- MoAl12 (#204): r2SCAN energy below which phonons contribute half of the electrical resistivity at 77 K 19 meV
- V2AlC MAX phase: r2SCAN energy below which phonons contribute half of the electrical resistivity at 77 K 28 meV